compound & symmetry & system & method & remark & result \\
\hline
monoclinic ZrO₂ & P2₁/c & (V_O + Ti_Zr) complex, ground-state configuration in each charge state & r²SCAN & the supercell may bias an open shell's anisotropy; not checked against measurements & formation energy sensitivity to equibiaxial tensile strain in the (001) plane for the defect with charge 0, ∂E_form/∂ε 47 meV/%; dE_f/dε (uniaxial stress ∥ [100], tensile ε > 0, q = 0) 5 meV/% \\
alpha-Al₂O₃ & R3̄c & (Zn_Al + Mg_Al) complex, ground-state configuration in each charge state & DD-r2SCAN & the supercell may bias an open shell's anisotropy; not checked against measurements & biaxial strain coefficient of the formation energy ((001) plane, tensile strain positive) in charge state +1, Fermi energy at the valence-band maximum -283 meV/%; lowest slope of formation energy vs. tensile strain among defect orientations, uniaxial stress along [100], charge +1, Fermi level at the valence band maximum -120 meV/%; max ∂E_form/∂ε for [100] uniaxial stress, tension positive, maximum taken over orientations, charge state q = +1, ε_F = VBM -90 meV/% \\
monoclinic Ga₂O₃ & - & (Fe_Ga + Ca_Ga) complex, ground-state configuration in each charge state & r²SCAN & the supercell may bias an open shell's anisotropy; not checked against measurements & formation energy sensitivity to equibiaxial tensile strain in the (001) plane for the defect with charge 0, ∂E_form/∂ε -217 meV/%; dE_f/dε (uniaxial stress ∥ [100], tensile ε > 0, q = 0) -76 meV/% \\
baddeleyite-type HfO₂ & - & (Cuᵢ + Ba_Hf) complex, ground-state configuration in each charge state & DD-r2SCAN & the supercell may bias an open shell's anisotropy; not checked against measurements & formation energy sensitivity to equibiaxial tensile strain in the (001) plane for the defect with charge 0, ∂E_form/∂ε -508 meV/%; dE_f/dε (uniaxial stress ∥ [100], tensile ε > 0, q = 0) -252 meV/% \\
hexagonal La₂O₃ & P3̄m1 & (Zr_La + F_O) complex, ground-state configuration in each charge state & r²SCAN & the supercell may bias an open shell's anisotropy; not checked against measurements & biaxial strain coefficient of the formation energy ((001) plane, tensile strain positive) in charge state +1, Fermi energy at the valence-band maximum 62 meV/%; lowest slope of formation energy vs. tensile strain among defect orientations, uniaxial stress along [100], charge +1, Fermi level at the valence band maximum -31 meV/%; max ∂E_form/∂ε for [100] uniaxial stress, tension positive, maximum taken over orientations, charge state q = +1, ε_F = VBM 41 meV/% \\
rhombohedral LaAlO₃ & - & (V_O + Hf_Al) complex, ground-state configuration in each charge state & r²SCAN & rough, as the host's stress is far from linear; the supercell may bias an open shell's anisotropy; not checked against measurements & formation energy sensitivity to equibiaxial tensile strain in the (001) plane for the defect with charge 0, ∂E_form/∂ε -252 meV/%; lowest slope of formation energy vs. tensile strain among defect orientations, uniaxial stress along [100], charge 0 -79 meV/%; rate of change of the formation energy with uniaxial-stress tensile strain along [100], q = 0, highest value over orientations -16 meV/% \\